First-principles data

| Crystal | System | Theory | Remark | Result |
|---|---|---|---|---|
| β-Si3N4(0001) slab terminated by 6.0 NH2 and 6.0 NH per square nanometer of surface | Si atom (in Cl2Si; bonded to 2 Cl, and to 2 N of the surface) of the adsorbed product of the step N-H* + N-SiCl3* → (N)2SiCl2* + HCl (earlier: SiCl4 binds at N-H and loses Cl as HCl), adsorbed at an areal density of 0.67/nm² | r2SCAN ΔSCF on r2SCAN+rVV10 geometries | its lab check passed, but had no case like this; the product may have lower forms | E_B(Si 2p3/2) (adsorbate-free surface E_vac = 0, calibrated to one experimental line) 106.41 eV; XPS chemical shift of Si 2p3/2 from the substrate component 1.74 eV; ΔBE_initial(Si 2p3/2) vs. substrate peak 1.63 eV; final-state relaxation term in BE(Si 2p3/2) − BE(substrate Si 2p3/2) 0.11 eV |
| Ir(111) (clean surface) | Si atom (in C2H6Si; bonded to 2 C, and to 2 Ir of the surface) of the adsorbed product of the step SiMe3* → SiMe2* + Me* (earlier: SiMe3(NMe2) dissociates at its bond to NMe2), adsorbed at an areal density of 0.98/nm² | PBEsol ΔSCF on r2SCAN+rVV10 geometries | its lab check passed, but had no case like this; the product may have lower forms | Si 2p3/2 BE (vs. E_F, one-point calibration to experiment) 99.30 eV |